First-principles data

- Ni2PtIrSi4 in Pm, Pd substituting for Ni (site 2 of 2), ε_biaxial = -1%, strain plane (100) in the ordered-cell basis, Pd doping level 25%: PBEsol N(E) within ~0.4 eV of EF 0.273 states/eV per atom
- PdCoGe2 in P21: PBEsol mean atomic volume 14 Å³/atom
- AlAs (aluminium arsenide) in I-4m2, neutral As vacancy, 32-atom supercell at -1% (001) epitaxial strain: LDA (remark: doubtful: the moment doesn't fit the electron count, so bands are partly filled on this k-mesh) calculated energy of the lowest unoccupied state relative to the highest occupied state 0.000 eV
- In6Se5S in Cm: PET-OMat-S+D3(BJ) (machine-learned potential) bulk modulus 27 GPa
- B27 titanium monosilicide, (100) face, 12.9 Å thin film: r2SCAN specific surface energy 2.5 J m-2
- hcp Al in P63/mmc, (11-20) surface, 5.7 Å film: PBE average nearest-neighbor distance ⟨dNN⟩ 2.723 Å, film thickness measured between the outermost atomic centers 4.039 Å, minimum interatomic distance 2.723 Å
- ZnMgSiO4 in I212121: HSEsol calculated largest energy gap near the Fermi level 5.223 eV, calculated energy of the lowest unoccupied state relative to the highest occupied state 5.223 eV
- Ta2O5 (tantalum(V) oxide) in Cmmm, (010) face, 19.5 Å thin film: PBE (remark: doubtful: it includes the strain energy of another functional's geometry) specific surface energy 0.6 J m-2